First-principles data

| Crystal | Space group | Method | Remark | Result |
|---|---|---|---|---|
| C<sub>14</sub>H<sub>22</sub>CuN<sub>4</sub> | No. 2 | HSE06+D3(BJ) | doubtful: the cell isn't fully relaxed | calculated electronic band gap 3.22 eV |
| Co<sub>4</sub>Ga<sub>2</sub>LaY<sub>2</sub> | No. 12 | DFT-r2SCAN | doubtful: the average over energy may be far from the value at the Fermi level itself, and can even change the other way | DOS within ~0.2 eV of E<sub>F</sub> 0.664 states/eV per atom |